DFT results

## ordered Mg0.75Cd0.25Te0.25S0.75 (R3m), +1% [11-20] uniaxial strain
r2SCAN results
calculated minimum direct band gap: 2.129 eV